r²SCAN+rVV10 run on BiIn2CoLa (P4/mmm, #123) (remark: metallic, and in good metals electrons carry most of the heat) finished: K/G = 2.68, v_l = 3.53 km s⁻¹, transverse wave speed c_T = 1.76 km s⁻¹, mean acoustic wave velocity = 1.98 km s⁻¹, T_D = 201 K, amorphous limit of the lattice thermal conductivity = 0.46 W/m·K